DFT results

Compound, Symmetry, System, Theory, Remark, Result
hydroxylated (1̄11) surface of monoclinic HfO₂ with 2.3 terminal OH/nm² and 2.3 bridging OH/nm², -, "band of the bend of OH bonded to Hf (one mode per cell) at the reacting site before the step O-H* + Si2Cl6 → O-Si(SiCl3)Cl2* + HCl (SiCl3 = trichlorosilyl), cell area 1.3 nm²", r2SCAN+rVV10, not checked against measurements, "integrated IR absorption intensity per cell, polarised along the surface normal 23 km/mol"
chlorine-terminated silicon (100) in the 2×1 reconstruction (one Cl at each end of every dimer), -, "one impact of a neutral 25 eV Ne atom, perpendicular incidence, path 1.91 Å from one Si lying 1.2 Å below the top and 0.14 Å from a second Si lying 2.5 Å below the top, slab temperature 0 K", r2SCAN molecular dynamics, "one trajectory, not a mean", smallest projectile–Cl internuclear distance during the collision 2.43 Å; smallest projectile–Si internuclear distance during the collision 1.22 Å; maximum recoil energy of any Si target atom 14.38 eV; maximum recoil energy of any Cl target atom 0.40 eV
β-phase Si₃N₄(0001) at coverages of 6.0 NH₂ nm⁻² and 6.0 NH nm⁻², -, "reaction N-H* + B(OMe)3 → N-B(OMe)2* + MeOH (first ligand exchange), 1.50 nm² supercell", RPBE//r2SCAN+rVV10, not checked against measurements, "energy change on reactant adsorption (adsorbed minus separated) 0.27 eV; ΔE from infinitely separated reactants to infinitely separated products 0.48 eV; energy change on going from infinitely separated reactants to surface-bound products, before any desorb 0.75 eV; energy required to desorb the gaseous product -0.26 eV"
α-cristobalite SiO₂(101) slab bearing 4.9 single silanols (≡Si-OH) per square nanometer of surface, -, "band of the O-H stretch of weakly hydrogen-bonded OH bonded to Si (the higher in wavenumber of 2 such; 2 modes per cell) at the reacting site before the step O-H* + Si(nPr)(OMe)3 → O-Si(OMe)3* + C3H8, cell area 1.6 nm²", DFT-PBEsol, such values missed their lab check in r2SCAN+rVV10, intensity-weighted mean harmonic frequency 3589 1/cm
interstitial O in amorphous In-Ga-Zn oxide (In:Ga:Zn = 5:1:6), -, -, HSE06 (relaxed in HSE06), "a learned potential made the glass; not checked against measurements, and a related check on crystals missed", standard deviation over sites of the Fermi level at which charge states 0 and -2 have equal formation energy 0.14 eV; standard deviation over sites of the Fermi level at which charge states -1 and -2 have equal formation energy 0.18 eV; standard deviation over sites of the (0/-2) transition level above the valence band maximum 0.13 eV; standard deviation over sites of the (-1/-2) transition level above the valence band maximum 0.17 eV
wurtzite CdS, P63mc, "Ca on Cd's site, in the growth that favours it most, with chemical potentials relative to the elements of -3.37 eV for Ca and 0 eV for Cd", r2SCAN+rVV10 with HSE06 band edges, not checked against measurements, "defect formation energy ΔHD,q (q = +2, EF = EV) 1.64 eV; defect formation energy ΔHD,q (q = 0, EF = EV) 0.82 eV; defect formation energy E^f for a mid-gap Fermi level 0.82 eV"
bilayer of α-In2Se3-type In2S3 (fourfold side down) on α-In2Se3-type In2S3 (fourfold side up) sliding from AcBbA BaAcB to AcBbA CbBaC stacking, -, "stacking listed bottom to top, anions in uppercase", rev-vdW-DF2, "not checked against measurements; a layer's own planes slip at some shifts, so it may keep its form only by symmetry", peak interlayer shear stress (out of AcBbA CbBaC stacking) 355 MPa
3C-SiC, F-43m, "C on Si's site next to O on C's site, 3C polytype, charge +1, spin 1/2, about C3v symmetry, nucleus: C with 1 C at 1.56 Å and 3 Si at 1.92 to 1.94 Å, 1.56 Å from the atom with the most spin, mean of 3 alike", r2SCAN on HSE06 geometries, in a test radical the isotropic part was over 25% off the all-electron value, isotropic ¹³C hyperfine coupling constant -13.2 MHz; dipolar ¹³C hyperfine coupling constant T (A∥ = a_iso + 2T) 1.01 MHz
interstitial H in amorphous In-Ga-Zn oxide (In:Ga:Zn = 3:2:1), -, "174-atom sample no. 1, Fermi level at the conduction band minimum, against ½H2", HISS, a learned potential made the glass; not checked against measurements, "E_form (q = +1, most stable site) -0.90 eV"
wurtzite AlN, -, "hydrogen-titanium pair (Hᵢ–Ti(Al)), charge +1, spin 1/2, about Cs symmetry, nucleus: N with 3 Al at 1.88 to 1.89 Å and 1 Ti at 2.07 Å, 2.07 Å from the atom with the most spin", DFT-HSE06, this charge is never the stable one, net p-electron spin within the atom's projector augmented-wave sphere 0.004 electrons
a 3-atom Bi cluster on bare ZrN(100), -, "lowest form found, unreacted with the surface", DFT-PBEsol, the same calculation in r2SCAN+rVV10 missed its lab check, energy released per atom when isolated adatoms aggregate into the cluster (positive if exothermic) -0.06 eV; E_(N−1) + E1 − EN (adsorbed clusters and isolated adatom) 0.29 eV; binding energy per atom relative to free atoms (positive = bound) 3.03 eV
bare Ir(111), -, "ordered monolayer of the carboxylic acid C13H26O2 (R-COOH → RCOO* + ½ H2, R = dodecyl), 4.49 molecules per nm², 2 per cell", BEEF-vdW on rev-vdW-DF2 geometries, this kind of calculation missed its lab check; such changes were mostly too negative, work function shift ΔΦ on coating -1.85 eV
ZrC, Fm-3m, "Rh on Zr's site, rich limits set by the pure elements or spontaneous vacancies, ignoring other compounds", DFT-r2SCAN, not checked against measurements, "defect formation energy of dissolved Rh, Zr-rich chemical potentials, bulk Rh reference 3.63 eV; defect formation energy of dissolved Rh, C-rich chemical potentials, bulk Rh reference 2.49 eV"
clean Cu(110), -, "ordered monolayer of the amine C6H7N (R-NH2 → RNH2*, R = phenyl), molecules packed at 3.19 per nm², 2 to a cell", rev-vdW-DF2, this kind of calculation missed its lab check; such changes were mostly too negative; a thicker slab binds a little more weakly, work function shift ΔΦ on coating -1.53 eV
amorphous InGaZnO₄ surface carrying 6.9 × 10¹⁴ OH/cm², -, "band of the Ga-C stretch of CH3 bonded to Ga (one mode per cell) at the reacting site after the step O-GaMe2* + H2O → O-GaMe(OH)* + CH4 (earlier: GaMe3 binds at O-H and loses Me as CH4), cell area 1.2 nm²", rev-vdW-DF2, "not checked against measurements; one small patch, and a learned potential made the glass; the product may have lower forms", "integrated IR absorption intensity per cell, polarised along the surface normal 16 km/mol"
reaction MoCp2* → Mo(Cp)* + (Cp)* on Mo(111), -, -, harmonic transition-state theory on r2SCAN+rVV10//rev-vdW-DF2, "the same calculation in rev-vdW-DF2 missed its lab check on barriers; an adsorbate's ring lies on the surface, and has nearly left its metal", "log10(k1/s⁻¹), forward step, T = 200 °C 8.3; log10(k1/s⁻¹), forward step, T = 300 °C 9.1; log10(k1/s⁻¹), forward step, T = 400 °C 9.7"